* Ni8Cr (I4/mmm, No. 139): GAM enthalpy of formation 0.0 eV/atom
* ZrW2MoSi4 (C2/m): LDA (remark: doubtful: it includes the strain energy of another functional's geometry) enthalpy of formation -0.1 eV/atom
* SbTeO (I4/mmm): MS0 enthalpy of formation -0.6 eV/atom
* Bi2Ca4SrO2 (Pmm2, No. 25): SevenNet-0+D3(BJ) (machine-learned potential) enthalpy of formation -1.9 eV/atom